At the DFT-PBEsol level, K$_{4}$Pd$_{2}$S$_{5}$O (Cm) (remark: doubtful) shows an electron band mass of 3.92 m0.